Simulation summary

## W2S3Se in P3m1, neutral H interstitial, 24-atom cell
r2SCAN+D3(BJ) results
calculated gap between filled and empty levels: 0.000 eV

## βII-MnLi2SiO4, bismuth-on-manganese substitution, 1 in 4
mTASK results
calculated gap between filled and empty levels: 2.340 eV

## SnCuAsS4 in Imma, neutral arsenic-on-tin antisite, 28-atom cell
LDA results
calculated gap between filled and empty levels: 0.000 eV

## chalcopyrite GaAgSe2, tellurium-on-gallium substitution, 10% Te
PBEsol results
calculated gap between filled and empty levels: 0.120 eV

## Cd2Hg5Te7 in I-4m2
PBEsol results
calculated gap between filled and empty levels: 0.000 eV

## Hg3SeTe2 in P3m1, I substituting for Te (site 3 of 4), 1 in 16
vdW-DF3-opt2 results
calculated gap between filled and empty levels: 0.000 eV

## V2HfO6 in C2/m, antimony-on-vanadium substitution, 1 in 6
TPSSh results
calculated gap between filled and empty levels: 1.159 eV
net spin moment of the cell: 4 μB
largest spin moment on one atom: 0.971 μB

## HfSnS2Se2 in C2, neutral S vacancy (2-fold site), 24-atom cell
r2SCAN results
calculated gap between filled and empty levels: 0.000 eV

## ZrPdSi in Pnma, Li substituting for Si, 1 in 8
vdW-DF-cx results
calculated gap between filled and empty levels: 0.000 eV

## V2MnBaLi2O8 in P-3
PBEsol results
calculated gap between filled and empty levels: 1.156 eV

## GaIn7P5As3 in P3m1, neutral indium monovacancy (site 2 of 7), 48-atom cell
LDA results
calculated gap between filled and empty levels: 0.000 eV

## NaLi2AsO4 in Pmn21, Pt substituting for Li, 12.5% Pt
PBEsol results
calculated gap between filled and empty levels: 0.648 eV

## Ga5InSb6 in R3
mBEEF results
calculated gap between filled and empty levels: 0.000 eV

## TaRb2SCl5 in I4mm, arsenic-on-sulfur substitution, 1 in 4
HSE06 results
calculated gap between filled and empty levels: 1.093 eV
net spin moment of the cell: 1 μB
largest spin moment on one atom: 0.353 μB

## Cd5MgSe2Te4 in P3m1, antimony-on-tellurium substitution (site 3 of 4), 1 in 12
LDA results
remark: doubtful: the moment doesn't fit the electron count, so bands are partly filled on this k-mesh
calculated gap between filled and empty levels: 0.000 eV

## kesterite ZnCu2GeS4, phosphorus-on-zinc substitution, 1 in 5
PBEsol results
calculated gap between filled and empty levels: 0.086 eV